r²SCAN predicts that ordered Al0.5In0.5TaO4 (Cm, No. 8) has a formation energy of -2.9 eV/atom.
WC predicts that RhCo intermetallic (Pm-3m, No. 221) has a total magnetic moment per atom of 1.5 μB/atom.